LDA gives layered hexagonal (held flat) AlN with Zn on 8.33% of the cation sites and Zr on 8.33% of the cation sites (clamped to the wurtzite phase's (0001) plane at +3% biaxial strain, one quasi-random Al40Zn4Zr4N48 cell) (remark: not checked against measurements) a cell parameter a of 3.241 Å and a c lattice parameter of 4.335 Å.
LDA predicts that perovskite CaTiO3:Na,Nb (4 Na_Ca + 4 Nb_Ti per 8 f.u.) (one quasi-random cell, stress-free, space group P1, pseudocubic axes a ≤ b ≤ c) (remark: not checked against measurements) has a lattice parameter along the a axis of 3.799 Å, a unit cell parameter b of 3.810 Å, a unit cell parameter c of 3.817 Å and a volume per f.u. of 55.23 Å3.
r2SCAN predicts that B3-type AlN with cation-site occupancies of 4.17% Sr and 4.17% Ti (stress-free, one quasi-random Al44Sr2Ti2N48 cell) (remark: not checked against measurements) has a cell parameter a of 4.427 Å.
r2SCAN predicts that B3-type Al0.75Sc0.25N with cation-site occupancies of 8.33% Ca and 8.33% Ti (stress-free, one quasi-random Al28Sc12Ti4Ca4N48 cell) (remark: not checked against measurements) has a cell parameter a of 4.585 Å.
LDA gives Ruddlesden-Popper Sr4Ti3O10 with 2 Hf for Ti in 2 formula units (lowest arrangement found, stress-free, space group P21/c, the ideal Ruddlesden-Popper cell's axes a ≤ b) (remark: not checked against measurements; the Ruddlesden-Popper cell can't hold tilts that may lower it) a lattice parameter along the a axis of 3.898 Å, a unit cell parameter b of 3.898 Å, a unit cell parameter c of 28.205 Å, a volume per f.u. of 214.27 Å3, an average bond angle at the anions bridging octahedra of 169.0 deg and a max(abs(α − 90°), abs(β − 90°), abs(γ − 90°)) of 0.1 deg.
r²SCAN+rVV10 predicts that TiO2:Al,H (rutile, 1 Al_Ti + 1 H_i in 8 f.u.) (lowest arrangement found, (101) film clamped to the lattice of MoO2, space group P1, the ideal rutile cell's axes) (remark: not checked against measurements; for one orientation of the dopants; the film keeps a shear from its dopants' order) has a lattice parameter along the a axis of 4.701 Å, a unit cell parameter b of 4.787 Å and a unit cell parameter c of 2.913 Å.
PBEsol predicts that Zr-doped rock-salt MgO with 2 Mg vacancies (2 Zr for Mg in 16 formula units) (lowest arrangement found, stress-free, space group C2/m, pseudocubic axes a ≤ b ≤ c) (remark: not checked against measurements) has a lattice parameter along the a axis of 4.173 Å, a unit cell parameter b of 4.305 Å, a unit cell parameter c of 4.305 Å, a volume per f.u. of 19.33 Å3 and a max(abs(α − 90°), abs(β − 90°), abs(γ − 90°)) of 0.4 deg.
PBEsol gives B3-type Zn0.67Mg0.33O:La with cation-site occupancies of 4.17% La and 2.08% compensating vacancies (stress-free, one quasi-random Zn29Mg16La2O48 cell) (remark: not checked against measurements) a cell parameter a of 4.583 Å.
r²SCAN+rVV10 gives perovskite-type BaZrO3 in which silicon replaces 1 of the zirconium atoms in 8 formula units (stress-free, space group Cm, pseudocubic axes a ≤ b ≤ c) (remark: not checked against measurements; its symmetry isn't settled) a lattice parameter along the a axis of 4.149 Å, a unit cell parameter b of 4.149 Å, a unit cell parameter c of 4.149 Å, a volume per f.u. of 71.43 Å3 and an average bond angle at the anions bridging octahedra of 177.2 deg.
r²SCAN+rVV10 gives Mg/Ge co-doped rocksalt AlN with 16.7% Mg and 16.7% Ge on the cation sites (stress-free, one quasi-random Al32Mg8Ge8N48 cell) (remark: not checked against measurements) a cell parameter a of 4.096 Å.
PBEsol gives rock-salt MgO with 2 Sc for Mg and 2 Li for Mg in 16 formula units (lowest arrangement found, stress-free, space group C2/m, pseudocubic axes a ≤ b ≤ c) (remark: not checked against measurements) a lattice parameter along the a axis of 4.207 Å, a unit cell parameter b of 4.242 Å, a unit cell parameter c of 4.242 Å, a volume per f.u. of 18.93 Å3 and a max(abs(α − 90°), abs(β − 90°), abs(γ − 90°)) of 0.1 deg.
r²SCAN+rVV10 predicts that cubic (zinc blende) AlN with 12.5 cation% substitutional Mg and compensating N vacancies (4.17% of N sites) (stress-free, one quasi-random Al42Mg6N46 cell) (remark: not checked against measurements) has a cell parameter a of 4.421 Å.
LDA predicts that Zn/Hf co-substituted AlN in the layered hexagonal phase, kept flat, with cation-site fractions of 16.7% and 16.7%, respectively (clamped to the wurtzite phase's (0001) plane at +3% biaxial strain, one quasi-random Al32Zn8Hf8N48 cell) (remark: not checked against measurements) has a cell parameter a of 3.288 Å and a c lattice parameter of 4.398 Å.
r²SCAN+rVV10 gives layered hexagonal (held flat) AlN with Ca on 8.33% of the cation sites and Zr on 8.33% of the cation sites (clamped to the wurtzite phase's (0001) plane at 0% biaxial strain, one quasi-random Al40Ca4Zr4N48 cell) (remark: not checked against measurements) a cell parameter a of 3.207 Å and a c lattice parameter of 4.560 Å.
HSE06 predicts that polar orthorhombic (Pca21) HfO2 with Se on 6.25% of the anion sites (stress-free, Hf32O60Se4 cell) (remark: not checked against measurements) has a cell parameter a of 5.311 Å, a b-axis lattice parameter of 5.138 Å and a c lattice parameter of 5.129 Å.
RPBE predicts that MgF2 (P4_2/mnm) (rutile-type structure) has a unit-cell edge length a of 4.770 Å and a unit-cell parameter c of 3.125 Å. When it is measured, a = 4.64, c = 3.06 Å (rutile).
PBEsol predicts that vacancy-compensated Hf-doped rocksalt ZnO (Hf on 2.08% and vacancies on 2.08% of all cation sites) (stress-free, one quasi-random Zn46HfO48 cell) (remark: not checked against measurements) has a cell parameter a of 4.272 Å.
LDA gives Ga/Gd co-substituted AlN in the layered hexagonal phase, kept flat, with cation-site fractions of 8.33% and 8.33%, respectively (stress-free, one quasi-random Al40Ga4Gd4N48 cell) (remark: not checked against measurements) a cell parameter a of 3.343 Å and a c lattice parameter of 4.248 Å.
r2SCAN gives SrF2 (Fm-3m) (fluorite-type structure) a unit-cell edge length a of 5.789 Å. In experiments on SrF2 (Fm-3m), a = 5.8 Å (cubic, 300 K).
r2SCAN gives Se-substituted polar orthorhombic Hf0.5Zr0.5O2 (Pca2_1) with Se on 1.56% of the anion sites (stress-free, one quasi-random Hf16Zr16O63Se cell) (remark: not checked against measurements) a cell parameter a of 5.278 Å, a b-axis lattice parameter of 5.083 Å and a c lattice parameter of 5.104 Å.
r²SCAN+rVV10 predicts that perovskite BaZrO3 with 1 Y for Zr and 1 F for O in 8 formula units (lowest arrangement found, stress-free, space group Cm, pseudocubic axes a ≤ b ≤ c) (remark: not checked against measurements) has a lattice parameter along the a axis of 4.212 Å, a unit cell parameter b of 4.214 Å, a unit cell parameter c of 4.214 Å, a volume per f.u. of 74.81 Å3, an average bond angle at the anions bridging octahedra of 170.3 deg and a max(abs(α − 90°), abs(β − 90°), abs(γ − 90°)) of 0.1 deg.
PBEsol gives Ca,Nb-codoped polar orthorhombic ZrO2 (Pca2₁) with 6.25% Ca and 12.5% Nb on the cation sites (stress-free, one quasi-random Zr26Nb4Ca2O64 cell) (remark: not checked against measurements) a cell parameter a of 5.254 Å, a b-axis lattice parameter of 5.042 Å and a c lattice parameter of 5.084 Å.
r2SCAN predicts that Pd3Be (Cmcm) has a unit-cell edge length a of 2.8738 Å, a unit-cell parameter b of 9.5421 Å and a unit-cell parameter c of 7.6277 Å.
PBEsol gives B3-type AlN with cation-site occupancies of 16.7% In and 16.7% Y (stress-free, one quasi-random Al32In8Y8N48 cell) (remark: not checked against measurements) a cell parameter a of 4.611 Å.
LDA gives Hf0.5Zr0.5O2:(Ta,N) in the polar Pca2₁ phase, 12.5% cation-site Ta and 6.25% anion-site N (stress-free, one quasi-random Hf14Zr14Ta4O60N4 cell) (remark: not checked against measurements) a cell parameter a of 5.184 Å, a b-axis lattice parameter of 4.977 Å and a c lattice parameter of 5.007 Å.
LDA gives Mg/Ti co-substituted AlN in the layered hexagonal phase, kept flat, with cation-site fractions of 8.33% and 8.33%, respectively (clamped to the wurtzite phase's (0001) plane at -2% biaxial strain, one quasi-random Al40Mg4Ti4N48 cell) (remark: not checked against measurements) a cell parameter a of 3.068 Å and a c lattice parameter of 4.452 Å.
PBEsol predicts that wurtzite-phase Zn0.67Mg0.33O in which selenium occupies 4.17% of the anion positions (stress-free, one quasi-random Zn32Mg16O46Se2 cell) (remark: not checked against measurements) has a cell parameter a of 3.275 Å and a c lattice parameter of 5.223 Å.
r2SCAN predicts that polar orthorhombic (Pca21) ZrO2 with Al on 12.5% of the cation sites and compensating vacancies on 3.12% of the O sites ((111) film at 0% biaxial strain, one quasi-random Zr28Al4O62 cell) (remark: not checked against measurements; the polar phase is strongly distorted) has a cell parameter a of 5.271 Å, a b-axis lattice parameter of 5.012 Å and a c lattice parameter of 5.096 Å.
PBEsol gives perovskite PbTiO3 with 4 Zr for Ti in 8 formula units (one quasi-random cell, stress-free, space group Cc, pseudocubic axes a ≤ b ≤ c) (remark: not checked against measurements) a lattice parameter along the a axis of 4.015 Å, a unit cell parameter b of 4.077 Å, a unit cell parameter c of 4.077 Å, a volume per f.u. of 66.72 Å3, an average bond angle at the anions bridging octahedra of 163.1 deg and a max(abs(α − 90°), abs(β − 90°), abs(γ − 90°)) of 0.6 deg.
PBEsol gives Mg/Zr co-substituted AlN in the layered hexagonal phase, kept flat, with cation-site fractions of 8.33% and 8.33%, respectively (clamped to the wurtzite phase's (0001) plane at 0% biaxial strain, one quasi-random Al40Mg4Zr4N48 cell) (remark: not checked against measurements) a cell parameter a of 3.183 Å and a c lattice parameter of 4.479 Å.
r²SCAN+rVV10 gives NaTaO3 perovskite ((110) film at +2% biaxial strain, space group Pna21, pseudocubic axes a ≤ b) (remark: not checked against measurements) a lattice parameter along the a axis of 3.878 Å, a unit cell parameter b of 3.878 Å, a unit cell parameter c of 3.945 Å, a volume per f.u. of 59.27 Å3, an average bond angle at the anions bridging octahedra of 157.4 deg and a max(abs(α − 90°), abs(β − 90°), abs(γ − 90°)) of 2.0 deg.
r²SCAN+rVV10 predicts that perovskite-type PbTiO3 in which zirconium replaces 6 of the titanium atoms in 8 formula units (one quasi-random cell, stress-free, space group Cc, pseudocubic axes a ≤ b ≤ c) (remark: not checked against measurements) has a lattice parameter along the a axis of 4.086 Å, a unit cell parameter b of 4.086 Å, a unit cell parameter c of 4.152 Å, a volume per f.u. of 69.30 Å3, an average bond angle at the anions bridging octahedra of 161.6 deg and a max(abs(α − 90°), abs(β − 90°), abs(γ − 90°)) of 0.3 deg.